Simulation summary

crystal & symmetry & system & functional & result \\
\hline
Pt$_2$Zr & #71 & - & DFT-HSE06 & average volume per atom 17.3 Å3/atom \\
Ga3AlP2As2 & P3m1 & +0.8% uniaxial strain along [1-100] & DFT-HSE06 & calculated lowest direct bandgap 1.783 eV \\
InPdCa$_2$ & #123 & - & DFT-HSE06 & E$_{form}$ -0.60 eV per atom \\
ZnMgSeTe & #160 & (0001) biaxial strain, ε = -1.6% & SevenNet-l3i5 (machine-learned potential) & average volume per atom 27.9 Å3/atom \\